DFT results

When a (001)-oriented CoPd$_2$Ni$_5$ surface (Immm) (15.0 Å thick film) is calculated with DFT-r2SCAN, the density of states within about 0.2 eV of the Fermi level is 1.050 states/eV per atom, the spin polarisation near the Fermi level is -73.12 % and the largest spin moment on one atom is 1.995 μB.
We ran DFT-PBEsol on a (10-10) film of VNi3 (about 8 Å thick) and found that its density of states within about 0.2 eV of the Fermi level is 0.738 states/eV per atom.
When ZrW$_2$MoN$_2$ (P4mm) is calculated with r2SCAN+rVV10, the density of states within about 0.2 eV of the Fermi level is 0.624 states/eV per atom.
When VB (I41/amd) is calculated with DFT-PBEsol, the density of states within about 0.2 eV of the Fermi level is 0.336 states/eV per atom.
We ran DFT-r2SCAN on the (001) surface of MoPt6Ni5 (Immm) (5.7 Å film) and found that its density of states within about 0.2 eV of the Fermi level is 0.853 states/eV per atom, its spin polarisation near the Fermi level is -53.37 % and its largest spin moment on one atom is 0.917 μB.
When Ir5Co4 (I4/mmm) is calculated with r2SCAN+rVV10 (remark: not the ground state), the density of states within about 0.2 eV of the Fermi level is 1.103 states/eV per atom, the spin polarisation near the Fermi level is -12.64 % and the largest spin moment on one atom is 1.976 μB.
When the (100) surface of AuAsTe (P-1) (11.8 Å film) is calculated with MS-PBEl, the density of states within about 0.2 eV of the Fermi level is 0.359 states/eV per atom.
When a (100)-oriented Nb$_4$Pt surface (Fmmm) (5.2 Å thick film) is calculated with DFT-HSE06 (remark: doubtful), the density of states within about 0.2 eV of the Fermi level is 0.621 states/eV per atom.